* α-cristobalite SiO2(101) with 4.9 single silanols per nm², reaction O-InEt2* + H2O → O-InEt(OH)* + C2H6 (co-reactant's ligand exchange; following O-H* + InEt3 → O-InEt2* + C2H6; the grafted In is bonded to one O and one OH of the surface), 1.63 nm² cell: HSE06-D3(BJ)//r2SCAN+rVV10 with a ωB97M-V cluster correction (remark: r2SCAN+rVV10 missed its lab check on barriers) energy barrier relative to the adsorbed reactants 1.30 eV, saddle-point energy relative to the reactant asymptote 0.54 eV, backward activation energy from the adsorbed product complex 1.16 eV